First-principles data

We ran rev-vdW-DF2 on Hf4NiPd7Sn4 (space group P-43m) (remark: doubtful: it includes the strain energy of another functional's geometry) and found that its mixing energy relative to HfPd2Sn and HfNi2Sn in the Fm-3m structure is 8.704 meV atom⁻¹.